DFT results

DFT (PBEsol) run on TiTa₂MoAl₈ (Imm2, no. 44) finished: formation energy per atom = -0.26 eV/atom